DFT results

crystal; space group; system; theory; remark; result; experiment
hexagonal FeGe; P6/mmm, No. 191; -1.2% uniaxial deformation along [1-100]; PET-OMat-S (machine-learned potential); -; lowest optical phonon frequency at Γ (imaginary shown as negative) 136.8 cm^-1; -
SrN3Cl; P21/m, No. 11; -; HSE06; -; theoretical Eg (direct) 5.802 eV; -
WPtCd; P4/nmm, No. 129; -; LAK; -; electronic density of states near the Fermi level (within about 0.2 eV) 0.415 states/eV per atom; -
AcCuOTe; P4/nmm, No. 129; +1% biaxial strain parallel to (001); PBEsol; -; "strain energy per atom 1.518 meV per atom; half-trace of the in-plane stress tensor (compression negative) 1.157 GPa"; -
CsSnGaCl6; P312, No. 149; -; MS-B86bl; -; electron effective mass 1.92 m_e; -
ZrGeO4; Cmmm, No. 65; -; r²SCAN+D3(BJ)-ATM; -; theoretical E_gap 2.01 eV; -
Ni2CuAl3; Cmmm, No. 65; at p = 20 GPa; r²SCAN+rVV10; -; electronic density of states near the Fermi level (within about 0.2 eV) 0.233 states/eV per atom; -
SrGeSn2O6; Imm2, No. 44; -; SevenNet-0+D3(BJ) (machine-learned potential); -; bulk modulus B0 120 GPa; -
BaScGeF; P4/nmm; +2% biaxial strain in the (110) plane, other dimensions held; PBEsol; -; "strain energy per atom 5.868 meV per atom; half-trace of the in-plane stress tensor (compression negative) 1.840 GPa"; -
Zn3V2O8; P-1, No. 2; -; HSE06; without LO-TO splitting; highest-frequency Γ mode without LO–TO splitting 943 cm^-1; -
CoAsO4; C2/m, No. 12; +2.4% biaxial strain parallel to (100); r²SCAN+rVV10; -; theoretical E_gap 1.71 eV; -
In2Al3Sb5; I-4m2, No. 119; at p = 1 GPa; r2SCAN; without LO-TO splitting; highest-frequency Γ mode without LO–TO splitting 332 cm^-1; -
Y4HfZrZn6; C2/m, No. 12; -; WC; doubtful: it includes the strain energy of another functional's geometry; energy of mixing ΔE_mix (reference states: Y2ZrZn3 and Y2HfZn3, both in space group P-3m1) -0.287 meV per atom; -
Al2S2IBr; Cm, No. 8; -; PET-OMat-S+D3(BJ) (machine-learned potential); -; lowest optical phonon frequency at Γ (imaginary shown as negative) 37.28 cm^-1; -
Zr3Te4Se2; Cm, No. 8; -; r2SCAN; doubtful: it includes the strain energy of another functional's geometry; heat of formation -1.23 eV per atom; -
SbTeBr; P21/m, No. 11; -; vdW-DF3-opt2; -; theoretical E_gap 0.73 eV; -
Mg3CuZn2; P4/mmm, No. 123; -; PBEsol; -; lowest optical phonon frequency at Γ (imaginary shown as negative) 94.58 cm^-1; -
Ti3AuRh2; P4/mmm, No. 123; -; HISS; -; net magnetic moment μ 0.44 μ_B/atom; -
TaTiW2; Fm-3m, No. 225; -; SevenNet-0 (machine-learned potential); -; heat of formation -0.21 eV per atom; -
YSc2Ga3N6; P-3m1; -; r2SCAN; -; heat of formation -1.05 eV per atom; -
NaLaHfSnO6; R3; -; RPA@r²SCAN; doubtful: it includes the strain energy of another functional's geometry; heat of formation -2.94 eV per atom; -
Mo2InGaO8; Imm2, No. 44; -; PBEsol; -; "energy of mixing ΔE_mix (reference states: MoGaO4 and MoInO4, both in space group I41md) 9.648 meV per atom; Voigt-Reuss-Hill Poisson ratio ν_VRH 0.335; aggregate compressional wave velocity VP 7.070 km s⁻¹; polycrystalline transverse sound velocity 3.519 km s⁻¹; Debye characteristic temperature from elastic data 524.4 K"; -
TaSi2; Fddd; +6.75% shear strain between [100] and [001]; optPBE-vdW; -; theoretical E_gap 0.00 eV; unstrained TaSi2 (P6222): band gap = 0 eV (a metal, no gap)
SrPb5S6; C2/m, No. 12; -; r2SCAN; without LO-TO splitting; highest-frequency Γ mode without LO–TO splitting 238 cm^-1; -
BaZnO2; R-3m, No. 166; -; PBEsol; -; heat of formation -1.95 eV per atom; -
Mg6Si2N; Fm-3m; -; PET-OMAD-S (machine-learned potential); without LO-TO splitting; highest-frequency Γ mode without LO–TO splitting 547 cm^-1; -
NiCu2; C2/m, No. 12; at the lattice parameters of PtCu2; PBEsol; without LO-TO splitting; highest-frequency Γ mode without LO–TO splitting 199 cm^-1; -
Li2TeIBr5; Cm, No. 8; -2% uniaxial deformation along [100]; MS0; -; theoretical Eg (direct) 2.383 eV; -
Ca3Hf2ZrO9; Cmmm; -; HSE06; -; theoretical E_gap 5.17 eV; -
Ti3InN; Pm-3m; -; rVV10; -; mean atomic volume 15.0 Å^3/atom; -
Ga3AlPBi3; Pmm2, No. 25; -; PET-OMAD-S (machine-learned potential); -; "Voigt–Reuss–Hill shear modulus 21.67 GPa; polycrystalline Young's modulus (Hill) 56.43 GPa; Voigt-Reuss-Hill Poisson ratio ν_VRH 0.302; aggregate compressional wave velocity VP 3.417 km s⁻¹; polycrystalline transverse sound velocity 1.821 km s⁻¹; Debye characteristic temperature from elastic data 198.5 K"; -
Ga2BNSb2; Imm2, No. 44; -; PET-MAD-S 1.6 (machine-learned potential); without LO-TO splitting; highest-frequency Γ mode without LO–TO splitting 861 cm^-1; -